Calculated properties

ordered Rb0.5Na0.5LiO (Pmn21, No. 31), uniaxial [001] strain of -1.2% | PBEsol | hole effective mass (harmonic mean over directions): 1.789 m_e | strain-induced change in total energy: 0.335 meV/atom | σ (uniaxial, tension positive): -0.333 GPa
ordered Ta0.5Nb0.5P (Imm2, No. 44) | PBE | electronic DOS in a window of about ±0.2 eV centered on the Fermi energy: 0.181 states/eV per atom | average electron speed at the Fermi level: 3.600 10⁵ m/s
TiN | LDA | electronic DOS in a window of about ±0.2 eV centered on the Fermi energy: 0.388 states/eV per atom | average electron speed at the Fermi level: 7.545 10⁵ m/s
Ga6ZnSiN8 (P-42m, No. 111), shear strain of +3.6% between the [110] and [001] directions | HSE06@PBE | calculated band gap: 3.05 eV
WGe2 (I4/mmm, No. 139), at 3 GPa | PW91 | electronic DOS in a window of about ±0.2 eV centered on the Fermi energy: 0.294 states/eV per atom | average electron speed at the Fermi level: 4.573 10⁵ m/s
AlBN2 (P3m1, No. 156) | SCAN (remark: doubtful: it includes the strain energy of another functional's geometry) | formation energy: -1.10 eV/atom
SbNbO4 (Cmmm), at 12 GPa | PET-OMat-S (machine-learned potential) (remark: without LO-TO splitting) | maximum zone-center phonon frequency (no LO-TO splitting): 617 cm-1
GeBi2Te4, sheet | PBEsol | electron affinity χ: 4.23 eV
SrAl2HfO6 (Imm2) | SevenNet-0+D3(BJ) (machine-learned potential) | min. optical phonon freq. at Γ (imag. as negative): -187.5 cm-1
ordered Cd0.5Zn0.5Se (R3m, No. 160) | LDA | atomic volume: 24.4 Å³/atom
WNb2Ta2C5 (R-3m, No. 166), (0001) plane strained biaxially by -2% | PBEsol | lattice parameter a: 3.067 Å | length of lattice vector c: 38.91 Å | mass density: 12.45 g/cm3 | ⟨dNN⟩: 2.185 Å | minimum first-shell distance around Nb: 2.203 Å | longest Nb–X distance (X = first-shell neighbor): 2.211 Å
ordered Ba0.5Sr0.5ZrO3 (Pmm2, No. 25) | PBE0 | calculated direct band gap: 5.867 eV
GaAlN2 (R3m), R3m order with 12% unlike pairs | PBEsol | atomic volume: 10.9 Å³/atom
W4PI (P4mm) | r2SCAN+rVV10 | electronic DOS in a window of about ±0.2 eV centered on the Fermi energy: 0.648 states/eV per atom
Ca2Ge (Fm-3m) | r2SCAN | formation energy: -0.73 eV/atom
SnMgSeTe (Ima2, No. 46) | revTPSS (remark: doubtful: it includes the strain energy of another functional's geometry) | formation energy: -0.64 eV/atom